ScInGe (Cmcm) / HSE06 hybrid DFT / volume: 21 Å3/atom
SnPb<sub>3</sub>Te<sub>4</sub> (C2/m) / M06-SX / calculated energy band gap: 1.0 eV
LiAs<sub>3</sub>O<sub>8</sub> (C2/m), -1.5% (001) biaxial strain / GGA-PBEsol / calculated energy band gap: 1.7 eV
CuZnGa<sub>2</sub>In<sub>2</sub>O<sub>8</sub> (Pm) / GGA-PBEsol / electronic density of states near the Fermi level (within about 0.4 eV): 0.166 states/eV per atom / spin polarisation near the Fermi level: -80.59 % / maximum site-projected spin moment: 0.611 μB
TiRuRhAl (F-43m) / HSE06 hybrid DFT / volume: 14 Å3/atom
IrTi<sub>2</sub>WO<sub>8</sub> (Cmm2), at 20 GPa / DFT-LDA / electronic density of states near the Fermi level (within about 0.4 eV): 0.222 states/eV per atom
ZnNiBa<sub>6</sub> (P-31c) / r2SCAN meta-GGA / volume: 52 Å3/atom
Y6AsBi3Sb2 (C2) / DFT-LDA / calculated energy band gap: 0.0 eV
FePd2Co2Pt4 (Cm) / BEEF-vdW / magnetization M: 1.0 μ_B/atom
LaPd2Al2 (P4/nmm) / r2SCAN meta-GGA (remark: without LO-TO splitting) / highest Γ-point phonon frequency: 295 cm^-1
Ba2Zn2PSbO (Cm), on the lattice of Ba2Zn2PAsO / GGA-PBEsol (remark: doubtful: the gap is so narrow that the bands may be inverted) / electron band mass: 0.20 m_0
GdKSSe (R3m) / PBEsol+D3(BJ) / maximum site-projected spin moment: 7.089 μB